Computed values

barium rhenium nitride (BaReN₃) in Pbcm was studied in PBE, where its volume equals 17.8 Å³/atom.